Calculated properties

compound  case  theory  remark  result
monoclinic (P21/c) HfO2  clamped to the polar phase's (111) plane at -3% biaxial strain, in its own lowest orientation  r2SCAN+rVV10  the monoclinic phase is strongly distorted  mean Bader charge on Hf atoms 2.72 e; mean Bader charge on O atoms -1.36 e
Hf0.25Zr0.75O2, orthorhombic Pbca, antipolar, V_O site fraction 6.25%, uncompensated  zero pressure, one Zr24Hf8O60 SQS  r2SCAN+rVV10  -  mean Bader charge on Hf atoms 2.73 e; mean Bader charge on Zr atoms 2.48 e; mean Bader charge on O atoms -1.36 e
tetragonal (P42/nmc) HfO2 with uncompensated vacancies on 1.56% of the O sites  stress-free, Hf32O63 cell  r2SCAN+rVV10  -  mean Bader charge on Hf atoms 2.70 e; mean Bader charge on O atoms -1.37 e
Hf0.5Zr0.5O2 in the monoclinic P21/c phase  εxx = εyy = 0% referred to the polar phase's (001) plane, this phase's own lowest-energy orientation, one SQS realization, Hf16Zr16O64  r2SCAN+rVV10  -  mean Bader charge on Hf atoms 2.72 e; mean Bader charge on Zr atoms 2.68 e; mean Bader charge on O atoms -1.35 e
non-polar orthorhombic (Pbcn) HfO2 with Se on 6.25% of the anion sites  stress-free, Hf32O60Se4 cell  r2SCAN+rVV10  -  mean Bader charge on Hf atoms 2.69 e; mean Bader charge on O atoms -1.36 e; mean Bader charge on Se atoms -1.12 e
monoclinic (P21/c) Hf0.5Zr0.5O2 with uncompensated vacancies on 1.56% of the O sites  stress-free, one quasi-random Hf16Zr16O63 cell  r2SCAN+rVV10  -  mean Bader charge on Hf atoms 2.72 e; mean Bader charge on Zr atoms 2.60 e; mean Bader charge on O atoms -1.35 e
o-HfO2 (Pca2₁, polar) with 3.12% of O sites vacant and uncompensated  Hf32O62 supercell, +2% biaxial strain in the (111) film plane  r2SCAN+rVV10  -  mean Bader charge on Hf atoms 2.65 e; mean Bader charge on O atoms -1.37 e
monoclinic Hf0.25Zr0.75O2 (P21/c) missing 3.12% of its O atoms, with the resulting vacancies uncompensated  zero pressure, one Zr24Hf8O62 SQS  r2SCAN+rVV10  -  mean Bader charge on Hf atoms 2.72 e; mean Bader charge on Zr atoms 2.58 e; mean Bader charge on O atoms -1.35 e
tetragonal (P42/nmc) HfO2 with uncompensated vacancies on 4.69% of the O sites  stress-free, Hf32O61 cell  r2SCAN+rVV10  -  mean Bader charge on Hf atoms 2.62 e; mean Bader charge on O atoms -1.38 e
o-HfO2 (Pca2₁, polar) with 1.56% of O sites vacant and uncompensated  Hf32O63 supercell, -2% biaxial strain in the (001) film plane  r2SCAN+rVV10  -  mean Bader charge on Hf atoms 2.69 e; mean Bader charge on O atoms -1.36 e
polar orthorhombic (Pca21) Hf0.5Zr0.5O2 with uncompensated vacancies on 4.69% of the O sites  stress-free, one quasi-random Hf16Zr16O61 cell  r2SCAN+rVV10  -  mean Bader charge on Hf atoms 2.70 e; mean Bader charge on Zr atoms 2.49 e; mean Bader charge on O atoms -1.36 e
nitrogen-doped t-HfO2 (P42/nmc), anion-site dopant fraction 3.12%, compensating oxygen-vacancy fraction 1.56% of O sites  Hf32O61N2 cell, energetically most favorable orientation of this phase when held to the polar phase's (111) plane at 0% equibiaxial strain  r2SCAN+rVV10  the tetragonal cell is distorted, and is tetragonal only on average  mean Bader charge on Hf atoms 2.72 e; mean Bader charge on O atoms -1.37 e; mean Bader charge on N atoms -1.79 e